Computed values

gaseous ZnEt2(AsH3), name: (arsine)diethylzinc by B2GP-PLYP-D3(BJ)//ωB97X-D3(BJ) (remark: not checked against measurements; the ion is at best metastable) -> electron affinity (adiabatic) -0.31 eV, anion vertical detachment energy 1.08 eV
gaseous As4, name: tetraarsenic by CCSD(T)//ωB97X-D3(BJ) (remark: not checked against measurements) -> electron affinity (adiabatic) 0.46 eV, anion vertical detachment energy 1.25 eV
gaseous dmp, name: 3-dimethylaminopropyl radical by B2GP-PLYP-D3(BJ)//ωB97X-D3(BJ) -> electron affinity (adiabatic) -0.06 eV
gaseous SiMeEt, name: ethyl(methyl)silicon by B2GP-PLYP-D3(BJ)//ωB97X-D3(BJ) -> electron affinity (adiabatic) 0.46 eV
gaseous Ru(NH2), name: amidoruthenium by r2SCAN-D4//ωB97X-D3(BJ) (remark: not checked against measurements; a ground state's spin is unsure) -> electron affinity (adiabatic) 0.83 eV, anion vertical detachment energy 0.85 eV
gaseous AsH2(OMe), name: methoxyarsine by PBE0-D3(BJ)//ωB97X-D3(BJ) (remark: not checked against measurements; the ion is at best metastable) -> electron affinity (adiabatic) -0.29 eV, anion vertical detachment energy 0.73 eV
gaseous GeF3(OMe2), name: (dimethyl ether)trifluorogermanium by ωB97M-V//ωB97X-D3(BJ) (remark: not checked against measurements) -> adiabatic electron affinity (AEA) with the anion as a loose complex of fragments 3.65 eV
gaseous WO2, name: tungsten dioxide by CCSD(T)//ωB97X-D3(BJ) (remark: not checked against measurements; spin-contaminated) -> electron affinity (adiabatic) 2.07 eV, anion vertical detachment energy 2.26 eV